Within rev-vdW-DF2//r2SCAN+rVV10, the reaction O-W(NtBu)2(NMe2)* + O3 → O-W(NtBu)2(NMeCH2-OOOH)* (oxidant's insertion; following O-H* + W(NtBu)2(NMe2)2 → O-W(NtBu)2(NMe2)* + HNMe2; the grafted W is bonded to one O of the surface) on hydroxylated α-cristobalite SiO2(101) with 4.9 single silanols per nm² (in-plane supercell area 1.63 nm²) (remark: not checked against measurements; a higher saddle may lie on the way; a lower path may exist; an electron probably moves on adsorption; one determinant describes ozone poorly; the surface has already gained unpaired spins) is found to have an activation barrier (from the adsorbed state) of 0.39 eV and an overall barrier (largest rise from any state to a later one) of 0.39 eV. Within RPBE//r2SCAN+rVV10, the reaction Si-N-H* + BCl3 → Si-N-BCl2* + HCl (next cycle's ligand exchange; following N-H* + SiCl4 → N-SiCl3* + HCl and then N-SiCl3* + NH3 → N-SiCl2(NH2)* + HCl and then N-SiCl2(NH2)* + NH3 → N-SiCl(NH2)2* + HCl and then N-SiCl(NH2)2* + NH3 → N-Si(NH2)3* + HCl; the grafted Si is bonded to one NH of the surface) on β-Si3N4(0001) with 6.0 NH2 and 6.0 NH per nm² (1.50 nm² cell) (remark: r2SCAN+rVV10 missed its lab check on barriers) is found to have an activation barrier (from the adsorbed state) of 0.91 eV, a transition-state energy (relative to the separated reactants) of 0.20 eV, a reverse barrier (from the adsorbed products) of 0.40 eV and an overall barrier (largest rise from any state to a later one, desorption included) of 0.91 eV. The reaction GeH3SiH3(g) → GeH3* + SiH3* (dissociative adsorption; the two halves go to facing atoms of two dimer rows) at whichever two nearby dimer atoms give the lowest path (bare Ge and bare Ge) on clean Ge(001) 2×1 (in-plane supercell area 2.56 nm²) was studied in r2SCAN+rVV10 (remark: this method missed its lab check on barriers), where its activation barrier (from the adsorbed state) equals 0.55 eV, its transition-state energy (relative to the separated reactants) equals -0.06 eV, its reverse barrier equals 1.49 eV and its overall barrier (largest rise from any state to a later one) equals 0.55 eV. Within rev-vdW-DF2//r2SCAN+rVV10, the etch step (*Ge)2(*GeCl)SiCl + Cl(g) → (*Ge)(*GeCl)SiCl2 + *Ge• (Cl• breaking the Si-Ge back bond, from the Si side; Ge in place of three of the site's Si neighbours) on Si(100)-(2×1), with one Cl on each dimer atom (1.18 nm² cell) (remark: r2SCAN+rVV10 missed its lab check on barriers; a structure isn't fully relaxed; its electronic state is in doubt; semilocal DFT tends to lower or remove radicals' barriers; the saddle covers only part of the step; the saddle may be that of another motion) is found to have an activation barrier (from an intermediate) of 0.24 eV.